Calculated properties

Within r2SCAN+D4, LiCuTe(001) surface [No. 129] is found to have a surface formation energy of 0.29 J/m2. Within r²SCAN, YNiIr2B2(021) surface [No. 65] (no spin) is found to have a surface formation energy of 1.91 J/m2.